DFT results

HISS run on CdZn3Te4 (R3m), (11-20) surface, 8.7 Å film finished: IP = 6.02 eV
DFT-PBEsol run on triclinic AlAs3In5P3 (P1), N at the P position (site 3 of 3), sublattice concentration 1/6 finished: ΔE_sub = 0.66 eV
OFR2 run on hexagonal AgAl3CuSc (P6_3/mmc) (remark: doubtful: it includes the strain energy of another functional's geometry) finished: energy relative to the composition-weighted average of ScCu2Al3 and ScAg2Al3 in their P6/mmm forms = 22.44 meV atom⁻¹
DFT-PBEsol run on tetragonal Hf5Sb2Sn (I4/mcm) finished: bulk modulus K = 128 GPa